DFT results

formula, space group, system, functional, remark, ²⁹Si isotropic hyperfine coupling constant [MHz], anisotropic part b of the silicon-29 hyperfine interaction (where A∥ = a + 2b) [MHz]
3C-SiC, F-43m, "P on Si's site next to interstitial H, 3C polytype, charge +1, spin 1/2, about C3v symmetry, nucleus: Si with 4 C at 1.86 to 1.92 Å, 2.66 Å from the atom with the most spin, mean of 3 alike", r²SCAN on HSE06 geometries, this charge is never the stable one; the isotropic part lacks core polarization, -35.5, -1.42